Simulation summary

Task: estimate the DFT (r2SCAN) result for Ir<sub>3</sub>Nb<sub>2</sub> (space group I4/mmm, tetragonal).
Answer: theoretical density 15.72 g/cm^3, average nearest-neighbor distance ⟨d<sub>NN</sub>⟩ 2.683 Å, unit-cell parameter a 3.341 Å, lattice parameter c 14.43 Å and mean bond length between the Ir site and its 14 nearest neighbours 2.949 Å

Task: estimate the DFT (PBEsol) result for Cs<sub>2</sub>TeO<sub>2</sub>F<sub>4</sub> (space group I4/mmm, tetragonal) (2 GPa) (remark: doubtful: two programs disagree under PBEsol).
Answer: volume per atom 19.0 A^3/atom